Calculated properties

Task: estimate the DFT (LDA) result for InAg4 in C2/m.
Answer: volume per atom 17.0 Å³ per atom